Simulation summary

- BaSrO4 in Cmmm: BEEF-vdW (remark: doubtful) effective mass of electrons 1.11 m_0
- intermetallic HfZr3Al4 in Cm: optB88-vdW (remark: doubtful: it includes the strain energy of another functional's geometry) E_f -0.46 eV atom⁻¹
- CsRbLi4BiSb in Pmm2, 4 GPa: DFT-HSE06 (remark: without LO-TO splitting) highest Γ-point phonon frequency 440 cm^-1
- intermetallic Hf4PdZn in Cmmm: DFT-PBEsol D(E) averaged from about 0.2 eV below to about 0.2 eV above E_F 0.468 states/eV per atom, G_VRH 56.03 GPa, polycrystalline Young's modulus (Hill) 147.4 GPa, Poisson's ratio (Voigt–Reuss–Hill average) 0.316, aggregate compressional wave velocity V_P 4.013 km/s, isotropic aggregate V_S 2.082 km/s
- HfAsSb in P4/nmm: DFT-HSE06 E_f -0.53 eV atom⁻¹
- Sr5OSe4 in I4/mmm, 1 GPa: DFT-PBEsol (remark: without LO-TO splitting) highest Γ-point phonon frequency 329 cm^-1
- Ti4AlN2S in P-6m2: HSE12s (remark: without LO-TO splitting) highest Γ-point phonon frequency 600 cm^-1
- K2HgSiSe4 in I-42m, -1.2% [001] uniaxial strain: M11 computed min. direct gap 7.277 eV